Computed values

According to DFT (r2SCAN), the point defect Ca_Y in cubic yttrium(III) oxide in Ia-3, no. 206 (-1 charge state, on the 6-fold coordinated Y site (Y–O = 2.28 Å)) (remark: such values missed their lab check, which had only other elements) has an initial-state EB(defective) − EB(pristine) for Y 3d, averaged over 6 atoms 3.5 Å from the defect center of -0.36 eV and an initial-state EB(defective) − EB(pristine) for Y 3d, averaged over 3 atoms 4.0 Å from the defect center of -0.28 eV.